Calculations on the Cl–Ge complex (Cl_O–Ge_Al) in α-Al2O3 (R-3c, no. 167) (charge 0) with r2SCAN yield an average Bader charge of 2 O atoms 2.2 Å from the defect center of -1.60 e, an average Bader charge of 2 O atoms 2.3 Å from the defect center of -1.62 e, an average Bader charge of 2 Al atoms 2.5 Å from the defect center of 2.51 e, an O Bader charge (one atom, 2.8 Å from the defect center) of -1.67 e, an O Bader charge (one atom, 3.0 Å from the defect center) of -1.59 e and an Al Bader charge (one atom, 3.1 Å from the defect center) of 2.50 e. With r2SCAN, we obtain for the N–vacancy complex (N_O–v_O) in monoclinic HfO2 (charge +1, on the O site with 3 Hf at 2.04 to 2.14 Å and the O site with 4 Hf at 2.14 to 2.25 Å, atom: O with 4 Hf at 2.02 to 2.29 Å, 4.1 Å from the defect) a ground-state Bader charge of O of -1.32 e and a defect-induced change in the Bader charge on oxygen of 0.03 e. With r2SCAN, we obtain for the As–Mg complex (As_Si–Mg_Si) in alpha-quartz O2Si (P3_221, no. 154) (charge -1) an O Bader charge (one atom, 4.5 Å from the defect center) of -1.62 e, a Si Bader charge (one atom, 4.6 Å from the defect center) of 3.23 e and an O Bader charge (one atom, 5.0 Å from the defect center) of -1.62 e.